Task: estimate the PET-OMAD-S (machine-learned potential) result for Cs2GeCl5I (space group I4mm, no. 107) (biaxial ε∥ = +1.5%, (110) plane).
Answer: volume 32.3 Å³ per atom

Q: What does HSE06+BSE give for NbYO4 (space group P2/c, no. 13) (under uniaxial strain of +2.4% in the [100] direction)?
A: The binding energy of the lowest direct exciton is 1.101 eV, the energy of the lowest bright exciton is 4.835 eV and the refractive index at 589 nm with excitons is 2.237.